According to rev-vdW-DF2, the reaction Mo(CH3)Cp2Cl* → MoCp2Cl* + CH3* on Mo(110) (remark: this method missed its lab check; the barrier may be far too high, as the path may not begin at the reactant's lowest pose; no saddle was found on the path) has an energy of the highest point on the proposed path relative to the adsorbed reactant of 0.46 eV.